[r2SCAN] Ge1 Pt1 Se1 (Pca2₁, orthorhombic): formation energy from the elements = -0.62 eV per atom
[r2SCAN+rVV10] Li3SbTe8 (I4/mmm): ρ_calc = 5.70 g cm⁻³, energy above the lowest-energy combination of other phases = 86 meV atom⁻¹, crystal binding energy relative to isolated atoms = 2.69 eV per atom, density of states at the Fermi level = 0.43 per eV per atom